Calculated properties

1. trigonal ordered Ge0.5Si0.5P in P3m1, P = 0.5 GPa: rVV10 electron band mass 0.35 m₀
2. orthorhombic Nb2Pd3Se8 in Pbam, -1.2% (010) biaxial strain: PBE electron band mass 0.50 m₀